Q: What does r2SCAN ΔSCF give for a hydroxyl's O at an O vacancy holding two H (charge +2) in amorphous In-Ga-Zn oxide (In:Ga:Zn = 3:1:1) (remark: a learned potential made the glass; some sites include a lasting rearrangement of the glass)?
A: The 1-sigma scatter of the oxygen 1s core-electron binding energy shift (ΔCEBE) across 8 sites is 0.45 eV.

Task: estimate the HSE06 ΔSCF on r2SCAN geometries result for the O atom (of those within 4 Å) whose 1s level changes most at an O vacancy holding one H (charge +1) in amorphous In-Ga-Zn oxide (In:Ga:Zn = 2:1:2) (remark: not checked against measurements; a learned potential made the glass; some sites include a lasting rearrangement of the glass).
Answer: 1-sigma scatter of the oxygen 1s core-electron binding energy shift (ΔCEBE) across 21 sites 0.36 eV

Q: What does LAK ΔSCF on r2SCAN geometries give for the O atom (of those within 4 Å) whose 1s level changes most at interstitial H (charge -1) in amorphous InGaZnO4 with a low mass density of 5.53 g cm⁻³ (remark: not checked against measurements; a learned potential made the glass; some sites include a lasting rearrangement of the glass; most sites probably have a lower form)?
A: The 1-sigma scatter of the oxygen 1s core-electron binding energy shift (ΔCEBE) across 32 sites is 0.33 eV.